First-principles data

formula, case, theory, remark, activation energy for reaction out of the adsorbed state from the Arrhenius equation at 250 °C [eV], base-10 logarithm of the Arrhenius A factor for reaction from the adsorbed precursor state in s⁻¹ at 250 °C, log10[k(250 °C)/s⁻¹] for the adsorbed precursor state reacting, "log kb (base 10, backward reaction, s⁻¹) at 250 °C", log10 of the probability of reaction per gas-surface collision at 250 °C
"TiN(111), with a full layer of O in the places of the next N, and H on one O in three", "reaction O-H* + SiMe3(NMe2) → O-SiMe3* + HNMe2 (SiMe3(NMe2) = (dimethylamino)trimethylsilane), 0.93 nm² cell, gas at 10 Pa", transition-state theory on r2SCAN+rVV10, this method missed its lab check on sticking probabilities; a higher saddle may lie on the way, 1.56, 9.9, -5.1, -2.7, -12.4